First-principles data

compound & symmetry & case & method & electronic DOS in a window of about ±0.4 eV centered on the Fermi energy [states/eV per atom] \\
\hline
tetragonal Cu2Ag & I4/mmm, #139 & neutral vacancy on the Ag sublattice, 27-atom cell & WC & 0.279 \\
Ba3ScBi2O9 & P-3m1 & neutral Ba vacancy (site 2 of 2), 30-atom cell & HSE06 & 0.029 \\
CrAl & P4/nmm & neutral H interstitial, 32-atom cell & v2-sregTM & 0.501 \\
hexagonal Ni7Mo & P-6m2, #187 & neutral vacancy on the Ni sublattice (site 3 of 3), 24-atom cell & r2SCAN+rVV10 & 1.373 \\